Simulation summary

Compound, Symmetry, System, Functional, Result
MgCdGa2Al2O8, Imm2, +2% uniaxial strain along [100], DFT-r2SCAN, m_e* 0.31 m_0
half-Heusler ZrCoBi, -, -1% strain applied along the [001] axis, r2SCAN0, calculated electronic band gap 1.96 eV
K2MnS2, Ibam, -1.6% uniaxial strain along [100], DFT-PBEsol, magnetization M 1.00 μB per atom
ZrTiSnSe6, -, "sheet, -1.2% biaxial strain in its plane", DFT-HSE06, electron affinity 5.19 eV